Simulation summary

- otherwise clean Ge(001)-2×1, with its top layer of Si, reaction H* + H* → H2(g) (recombinative desorption) at the two atoms of one dimer (Si-H and Si-H), 2.56 nm² cell: r2SCAN+rVV10 (remark: this method missed its lab check on barriers) activation barrier 2.48 eV, reverse barrier (from the adsorbed products) 0.41 eV
- isolated neutral He–Sc atom pair, lowest electronic state found, interaction energy divided by the bare nuclear Coulomb repulsion: scalar-relativistic r2SCAN (remark: not checked against measurements) screening function (0.6 Å apart) 0.0782, screening function (0.7 Å apart) 0.0591, screening function (0.8 Å apart) 0.0455, screening function (0.9 Å apart) 0.0348, screening function (1 Å apart) 0.0262, screening function (1.1 Å apart) 0.0193
- gas-phase reaction AlH2(hfac) → AlH(hfac) + H, hfac: hexafluoroacetylacetonate: a collision-limit estimate on ωB97M(2)//PBE0-D3(BJ) with Lindemann falloff (remark: not checked against measurements) log10 of an upper bound on the rate constant in s⁻¹ (300 °C, in 100 Pa of N2) -8.7
- zb-Al<sub>0.67</sub>Sc<sub>0.33</sub>N with 6.25% of the cations replaced by Be and 2.08% of the N sites left vacant for charge compensation, cell and ions relaxed to zero stress, single Al<sub>29</sub>Sc<sub>16</sub>Be<sub>3</sub>N<sub>47</sub> SQS cell: HSE06 on r2SCAN+rVV10 geometries (remark: not checked against measurements) energy relative to the wurtzite phase 119.1 meV per formula unit
- α-AlF<sub>3</sub>(01-12) (CN = 5 site), ligand transfer F* + Al(CH3)3 → CH3* + AlF(CH3)2, which hands CH3 to a top Al atom (originally bonded to 5 F), surface area of 1.92 nm² per cell: HSE06-D3(BJ)//r2SCAN+rVV10 (remark: r2SCAN+rVV10 missed its lab check on barriers; a lower path may exist; no saddle was found) activation barrier (from the adsorbed state) 2.55 eV
- Os<sub>2</sub>Al<sub>3</sub> in I4/mmm: TASK (remark: not checked against measurements) Fermi surface area summed over both spins 18.8 Å⁻², mean Fermi velocity 6.80 ×10⁵ m/s, density of states at the Fermi level 0.268 states/(eV atom)
- Sc,P-codoped polar orthorhombic HfO<sub>2</sub> (Pca2₁) with 9.38% Sc and 9.38% P on the cation sites, cell and ions relaxed to zero stress, single Hf<sub>26</sub>Sc<sub>3</sub>P<sub>3</sub>O<sub>64</sub> SQS cell: HSE (remark: not checked against measurements) lattice constant a 5.298 Å, lattice constant b 5.023 Å, lattice constant c 5.076 Å
- bare Mo(110), reaction [C4H7O]* + Mo(NtBu)2(NMe2)2 → NMe2* + [C4H7O]Mo(NtBu)2(NMe2)* (Mo(NtBu)2(NMe2)2 = bis(tert-butylimido)bis(dimethylamido)molybdenum) at a full inhibitor layer of butanal (bound by butanal → C4H7O* + ½ H2; 5.9 per nm²), less one molecule per cell,, 1.54 nm² cell, gas at 10 Pa: transition-state theory on optB88-vdW//r2SCAN+rVV10 (remark: not checked against measurements; from a constrained structure, not a true saddle; with estimated vibrations) log10 of the rate constant of the reaction from the adsorbed state in s⁻¹ (250 °C) -42.4